Relaxed structures from a DFT study of the aqueous cleavage of the Sn-O bond of Sn(OH)3-OSn(OH)3 (a cluster model of SnO2) by HF2⁻; 2 further explicit waters

They can include metastable forms and fragments. Learned potentials proposed many of the starting structures.

The reactants' complex (2 F, 11 H, 9 O and 2 Sn atoms, charge -1, singlet), relaxed in B3LYP-D4 in a continuum of water:
24
pbc="F F F"
O -2.66 0.459 -2.552
Sn -0.848 0.389 -1.626
O -0.192 -1.101 -2.775
O -0.56 2.343 -1.972
O -1.601 -0.099 0.159
Sn -0.843 -0.63 1.879
O 0.539 -2.039 1.862
O -2.306 -1.248 3.069
O -0.218 1.051 2.762
F 2.378 -1.514 0.026
F 2.061 -2.609 -1.995
O 1.178 0.608 -0.81
O 1.32 2.468 1.042
H -3.057 -0.423 -2.615
H 0.633 -1.529 -2.468
H -1.343 2.715 -2.409
H 1.236 -1.861 1.178
H -2.652 -2.117 2.805
H 0.226 0.875 3.61
H 2.232 -2.153 -1.082
H 1.261 1.337 -0.118
H 1.64 -0.206 -0.454
H 0.753 2.037 1.731
H 0.822 3.248 0.753

The products' complex (2 F, 11 H, 9 O and 2 Sn atoms, charge -1, singlet), relaxed in B3LYP-D4 in a continuum of water:
24
pbc="F F F"
O 2.06 0.1 -0.989
Sn 1.694 -1.707 -0.248
O 2.122 -3.334 -1.342
O 3.46 -1.694 0.779
O -0.157 -1.813 -1.542
Sn -1.674 1.332 0.269
O -0.067 1.79 -0.893
O -0.487 0.568 1.737
O -2.121 -0.4 -0.717
F -2.845 2.473 -0.911
F -3.252 1.129 1.502
O 0.432 -1.964 1.273
O -1.43 3.342 1.347
H 1.246 0.669 -1.006
H 3.019 -3.637 -1.126
H 3.571 -2.511 1.289
H -0.34 2.188 -1.735
H 0.371 1.022 1.75
H -0.94 3.27 2.185
H 0.022 -1.083 1.478
H -0.959 4.015 0.826
H -2.774 -0.94 -0.244
H -0.007 -1.57 -2.47
H -0.944 -1.244 -1.213

An intermediate (2 F, 11 H, 9 O and 2 Sn atoms, charge -1, singlet), relaxed in B3LYP-D4 in a continuum of water:
24
pbc="F F F"
O 0.587 0.127 3.847
Sn -0.027 0.65 1.978
O 1.802 0.702 1.189
O -1.041 2.233 2.667
O -0.813 1.307 0.064
Sn -0.616 0.481 -1.875
O -2.632 0.469 -1.95
O -0.673 -1.509 -0.935
O 1.4 0.398 -1.532
F -0.445 2.297 -2.733
F -0.426 -0.47 -3.643
O -1.099 -1.031 1.591
O 1.914 -2.229 -1.188
H 1.296 -0.534 3.804
H 1.746 0.66 0.203
H -0.962 2.282 3.634
H -2.937 0.168 -2.82
H 0.221 -1.949 -0.98
H 1.969 -1.252 -1.341
H -0.934 -1.722 2.252
H -0.886 -1.435 0.052
H 1.886 0.998 -2.12
H -1.677 1.738 0.171
H 2.347 -2.377 -0.333

An intermediate (2 F, 11 H, 9 O and 2 Sn atoms, charge -1, singlet), relaxed in B3LYP-D4 in a continuum of water:
24
pbc="F F F"
O 0.756 -1.638 -3.054
Sn 0.596 -1.347 -1.055
O -0.305 -3.082 -0.509
O -1.404 -0.477 -1.418
O 0.344 -0.522 0.886
Sn -0.411 1.319 1.725
O -2.001 1.159 0.414
O 0.672 2.298 0.261
O -1.422 0.219 3.099
F 1.217 1.4 2.934
F -1.062 3.092 2.461
O 1.341 0.656 -1.516
O 2.477 -1.962 -0.627
H 0.36 -2.489 -3.298
H -1.27 -2.997 -0.555
H -1.484 -0.059 -2.291
H -2.262 2.024 0.062
H 1.45 2.739 0.636
H -1.69 0.229 -0.708
H 2.669 -1.842 0.316
H 1.09 1.384 -0.809
H 1.056 0.985 -2.385
H -0.904 0.154 3.916
H 0.187 -1.244 1.516

An intermediate (2 F, 11 H, 9 O and 2 Sn atoms, charge -1, singlet), relaxed in B3LYP-D4 in a continuum of water:
24
pbc="F F F"
O -2.204 0.993 1.875
Sn -0.312 1.204 1.191
O -0.32 3.19 1.384
O 0.481 -0.052 2.537
O -0.575 0.466 -0.643
Sn 0.393 -1.012 -1.697
O -0.316 -0.357 -3.447
O 2.155 -0.336 -0.988
O -0.609 -2.443 -0.708
F 1.409 -2.435 -2.729
F -2.083 1.656 -2.073
O 1.834 1.614 0.638
O -0.823 -2.472 2.051
H -2.455 0.056 1.908
H -1.193 3.488 1.69
H -0.332 -1.662 2.31
H -0.944 0.375 -3.312
H 2.92 -0.877 -1.241
H 1.446 -0.121 2.45
H 2.123 0.894 -0.015
H 1.953 2.467 0.186
H -0.339 -3.321 -1.023
H -1.452 1.164 -1.415
H -0.758 -2.475 1.069

An intermediate (2 F, 11 H, 9 O and 2 Sn atoms, charge -1, singlet), relaxed in B3LYP-D4 in a continuum of water:
24
pbc="F F F"
O -1.127 2.447 1.02
Sn -0.535 0.647 1.663
O 1.47 1.639 1.941
O -0.621 0.456 3.646
O 0.421 -0.748 0.643
Sn 0.088 -0.977 -1.33
O -1.955 -1.68 -0.768
O -0.389 -1.023 -3.292
O 0.852 -2.855 -1.394
F -0.758 0.897 -1.313
F 2.57 1.828 -0.259
O -2.341 -0.328 1.386
O 1.998 -0.017 -1.727
H -1.23 2.355 0.055
H 2.068 1.126 2.509
H 0.153 0.85 4.081
H -2.247 -1.165 0.07
H -0.127 -1.875 -3.675
H 1.137 -3.133 -0.509
H 2.244 0.797 -1.099
H -2.629 -1.524 -1.451
H 1.952 1.73 1.028
H 2.106 0.278 -2.647
H -3.1 0.275 1.42

An intermediate (2 F, 11 H, 9 O and 2 Sn atoms, charge -1, singlet), relaxed in B3LYP-D4 in a continuum of water:
24
pbc="F F F"
O 0.054 -1.783 -2.968
Sn -0.013 -1.05 -1.076
O 1.306 -2.427 -0.437
O -1.995 -1.233 -0.773
O -0.021 -0.393 0.95
Sn -0.963 1.338 1.752
O 0.269 2.391 0.559
O -0.378 0.853 3.596
O -2.721 0.791 1.004
F -0.005 1.744 -3.763
F -1.787 3.014 2.518
O 0.62 0.793 -1.632
O 2.346 -1.389 1.847
H -0.371 -1.176 -3.595
H 1.701 -2.904 -1.185
H -2.462 -1.425 -1.602
H 0.015 3.326 0.503
H 0.057 -0.015 3.607
H -2.593 0.051 0.364
H 0.249 1.341 -2.864
H 0.538 1.456 -0.897
H 3.095 -0.795 1.689
H 2.227 -1.886 1.002
H 0.832 -0.623 1.403

An intermediate (2 F, 11 H, 9 O and 2 Sn atoms, charge -1, singlet), relaxed in B3LYP-D4 in a continuum of water:
24
pbc="F F F"
O 3.19 2.628 -0.194
Sn 1.906 1.057 0.004
O 1.976 0.504 -1.905
O -1.888 -1.435 1.514
O 0.619 -0.628 0.426
Sn -1.189 -1.28 -0.453
O -1.801 0.849 -0.264
O -0.297 -0.948 -2.248
O -2.988 -1.685 -1.287
F -0.098 -1.27 3.057
F -0.535 -3.185 -0.394
O 0.273 2.152 0.52
O 2.999 0.278 1.493
H 3.021 3.11 -1.019
H 1.173 -0.043 -2.112
H -0.944 -1.372 2.417
H -2.174 1.22 -1.081
H -0.92 -0.578 -2.892
H -2.404 -2.246 1.651
H 3.775 0.836 1.661
H 0.392 3.096 0.327
H -1.034 1.46 0.019
H -3.693 -1.677 -0.62
H 0.642 -0.844 1.381

The products' complex (2 F, 11 H, 9 O and 2 Sn atoms, charge -1, singlet), relaxed in B3LYP-D4 in a continuum of water:
24
pbc="F F F"
O -2.267 2.032 2.678
Sn -0.706 1.704 1.473
O 0.779 0.41 1.951
O -1.778 -0.196 1.147
O -0.781 2.132 -0.463
Sn 0.681 -1.661 -1.636
O 0.231 3.397 2.1
O -0.489 -0.04 -2.041
O -0.262 -2.838 -2.997
F 1.902 -3.167 -1.053
F 2.114 -1.052 -2.93
O 1.916 -0.446 -0.237
O -0.531 -2.042 -0.02
H -2.182 2.904 3.097
H 1.466 0.864 2.467
H -2.631 -0.097 0.694
H 0.995 3.596 1.537
H -0.338 0.278 -2.944
H -0.113 -2.64 0.619
H 1.471 -0.132 0.62
H -1.255 -0.952 0.656
H 0.164 -3.707 -3.05
H 2.304 0.343 -0.649
H -0.691 1.311 -1.02

The reactants' complex (2 F, 11 H, 9 O and 2 Sn atoms, charge -1, singlet), relaxed in B3LYP-D4 in a continuum of water:
24
pbc="F F F"
O 1.018 -1.155 -2.969
Sn 0.343 0.233 -1.698
O 1.508 1.389 -0.522
O -1.612 0.288 -1.192
O 0.637 -1.316 -0.232
Sn 0.102 -1.319 1.857
O -1.773 -1.007 1.176
O -0.318 -1.119 3.834
O 0.733 -3.209 2.032
F 1.272 3.795 -0.55
F -2.873 2.344 -1.357
O 1.395 0.223 1.903
O 0.193 1.618 -3.168
H 1.029 -0.799 -3.873
H 1.538 1.044 0.411
H -1.77 -0.164 -0.32
H -2.335 1.485 -1.284
H -0.912 -1.824 4.136
H 1.048 -3.579 1.191
H -0.075 2.48 -2.812
H 1.332 0.719 2.735
H -2.366 -0.723 1.891
H 1.359 2.783 -0.54
H 0.527 -2.189 -0.647
